DFT results

compound, space group, case, method, result
ordered Sn₀.₂₅Si₀.₇₅(112̄0), R3m, 8.1 Å layer with hydrogen surface passivation, DFT (r2SCAN), ionization potential 4.83 eV
Pb₃Se₂Te(010), P2₁/m, 8.8 Å thin film, DFT (PBEsol), nearest-neighbor distance averaged over all atoms 2.887 Å; distance between the top and bottom atomic planes of the slab 6.979 Å; shortest nearest-neighbor distance 2.847 Å
NiRu₅(100), Pmn2₁, 6.8 Å thin film, DFT (PBE), γ_surf 3.03 J m-2
InGaAl2O6, R3, "neutral In-on-Ga antisite, 40-atom cell, from the pure elements", DFT (PBEsol), energy of formation 0.98 eV
half-Heusler NbRuSb, F-43m, "(110) surface, 6.6 Å film", DFT (r2SCAN), γ_surf 1.99 J m-2
PdPtGe₂(100), Pmn2₁, 7.3 Å thin film, DFT (PBE), electronic DOS in a window of about ±0.2 eV centered on the Fermi energy 0.431 states/eV per atom
1T-palladium ditelluride(112̄0), -, 4.0 Å thin film, PET-OMAD-S (machine-learned potential), γ_surf 0.65 J m-2
zinc-blende gallium mononitride, F4̄3m, "point defect Si(Ga), 1 in every 27 substituted", r²SCAN+rVV10, substitutional energy 0.19 eV